- ordered Mg$_{0.5}$Cd$_{0.5}$SnPAs in P1: r2SCAN meta-GGA (remark: without LO-TO splitting) highest phonon wavenumber at q = 0 (without LO–TO splitting) 353 cm^-1